Computed values

Crystal	Symmetry	System	Method	Remark	Result
SrFe2O6	P63/mcm	-	r²SCAN	not the ground state	bulk modulus B 114 GPa
LaY3Hf4O14	R-3m	-0.5% biaxial strain in the (0001) plane	HSE	-	calculated electronic band gap 5.22 eV